Calculated properties

transition-state theory on HSE06-D3(BJ)//r2SCAN+rVV10 (no better than guessing on published processes) gives the initial uptake of bis(ethylbenzene)molybdenum with no inhibitor on Mo native oxide (a-MoO3 model, OH density 4.1 nm⁻²) versus a-SiO2 (OH density 4.1 nm⁻²) (precursor at 10 Pa) (remark: r2SCAN+rVV10 missed its lab check on sticking probabilities; first steps on ideal surfaces, not a film's selectivity; one patch of a glass that a learned potential made; the limits are for a further step that takes 1 s or no time; the slab has a lower form; this approach missed its lab check on selectivity; uptake on SiO2 is rough; uptake on oxidised Mo may be too high) a lower limit of log10 of the uptake rate on oxidised Mo over that on SiO2 (150 °C) of 6.0, a lower limit of log10 of the uptake rate on oxidised Mo over that on SiO2 (250 °C) of 6.0, a lower limit of log10 of the uptake rate on oxidised Mo over that on SiO2 (350 °C) of 5.9, a upper limit of log10 of the uptake rate on oxidised Mo over that on SiO2 (150 °C) of 8.4, a upper limit of log10 of the uptake rate on oxidised Mo over that on SiO2 (250 °C) of 10.5 and a upper limit of log10 of the uptake rate on oxidised Mo over that on SiO2 (350 °C) of 12.0.